We ran transition-state theory on RPBE//r²SCAN+rVV10 on the reaction GaCl3(g) → GaCl2* + Cl* (dissociative adsorption; GaCl2 goes to the P atom and Cl to the In atom) at the two atoms of one dimer (bare In and bare P) on clean mixed-dimer InP(001)-(2×4) surface (2.77 nm² cell) (remark: r2SCAN+rVV10 missed its lab check on barriers; the saddle may be that of another motion) and found that its log10 of the rate constant of crossing the barrier in s⁻¹ (from the adsorbed state, 400 °C) is 10.7, its log10 of the rate constant of crossing the barrier in s⁻¹ (from the adsorbed state, 550 °C) is 11.1 and its log10 of the rate constant of crossing the barrier in s⁻¹ (from the adsorbed state, 700 °C) is 11.4.